Computed values

| Formula | Theory | Shortest distance between two magnesium atoms [Å] | Shortest Mg···O contact [Å] | Shortest distance between two oxygen atoms [Å] |
|---|---|---|---|---|
| the Σ51 (117)[1-10] symmetric tilt grain boundary in rock-salt MgO | DFT (r2SCAN) | 2.69 | 1.81 | 2.75 |